DFT results

At the DFT-LDA level, PbSrTe2 [P4/mmm] (remark: doubtful: it includes the strain energy of another functional's geometry) shows an alloy formation enthalpy from the Fm-3m parent compounds SrTe and PbTe of 24.47 meV/atom.
At the WC level, SrPb3Te4 [Pm-3m] (remark: doubtful: it includes the strain energy of another functional's geometry) shows an alloy formation enthalpy from the Fm-3m parent compounds SrTe and PbTe of 10.35 meV/atom.